ion-pair production in the gas phase (e + RuI2(CO)2 → RuI(CO)2⁺ + I⁻ + e) / B2GP-PLYP-D3(BJ)//ωB97X-D3(BJ) (remark: not checked against measurements) / thermochemical threshold energy at 0 K 7.67 eV
In-Zn-O in the amorphous phase (In:Zn at. ratio 1:1), O atom (bonded to 4 In at 2.14 to 2.36 Å), defect-free quenched configuration #1 / LAK on r²SCAN geometries (remark: such values missed their lab check; a learned potential made the glass) / quadrupole coupling C_Q of ¹⁷O 2.56 MHz
HfSe2 bilayer with antiparallel layers shifting laterally from AbC AcB to AbC BaC stacking order, compressed along the stacking direction at 4 GPa, stacking written bottom first, anions in caps / r²SCAN+rVV10 (remark: not checked against measurements) / energy of a shear domain wall (Frenkel-Kontorova model) 1.119 eV/nm / energy of a tensile domain wall (Frenkel-Kontorova model) 1.752 eV/nm / width of a tensile domain wall (Frenkel-Kontorova model) 4.36 nm
bare C54-phase TiSi2(001), full inhibitor layer of acetylacetone (enol) (bound by Hacac → C5H7O2* + H*), 1.57 nm² supercell, coverage of 2.6 molecules/nm² / RPBE//r²SCAN+rVV10 (remark: r2SCAN+rVV10 missed its lab check on layers' densities and losses; the slab has a lower form) / mean reaction energy per molecule -1.23 eV / reaction energy of putting back the most weakly held molecule -0.72 eV
an O vacancy with added N near the interface of amorphous HfO2 on amorphous InGaZn4O7, 6.7 Å into the amorphous InGaZn4O7 from interface 1 / DFT-HSE06 (remark: one site in one model) / net spin moment (charge state +2) 1 μB / length of the N atom's shortest bond, to O (charge state +2) 1.364 Å / intrinsic atomic orbital (IAO) charge of the N atom (charge state +2) -0.35 e / largest Hirshfeld spin of one atom, on N (charge state +2) 0.60 μB
gas-phase reaction BEt3 + NH3 → BEt2(NH2) + C2H6 / ωB97M-V//PBE0-D3(BJ) (remark: not checked against measurements) / reaction enthalpy at 298 K -125.8 kJ/mol / Gibbs energy of reaction at 298 K and 1 bar -124 kJ/mol / Gibbs energy of reaction at 500 K and 1 bar -124 kJ/mol / Gibbs energy of reaction at 700 K and 1 bar -124 kJ/mol
HfO2 (hafnium(IV) oxide) (No. 29), silicon–fluorine complex (Si_Hf–F_O), ground-state structure at each charge state q / DD-r²SCAN (remark: not checked against measurements) / relaxation volume (charge +1, Fermi level at the valence band top) 4.1 Å³ / relaxation volume (charge +1, Fermi level at the conduction band bottom) 6.0 Å³ / slope of the formation energy with tensile biaxial strain in the (001) plane (charge +1, Fermi level at the valence band top) -82 meV/% / slope of the formation energy with tensile strain under uniaxial stress along [100] (charge +1, Fermi level at the valence band top) -73 meV/%
Pt2Si (I4/mmm), antisite disorder, long-range order parameter 0.75, where 1 is ordered and 0 random / LDA on PBEsol geometries (remark: even the perfect host changes shape in PBEsol, so it may not keep this structure; the lattice partly rebuilt itself on relaxing; a cell changed shape, which a film might not allow) / density of states at the Fermi level 0.36 states/(eV atom) / energy above the perfect crystal 0.198 eV/atom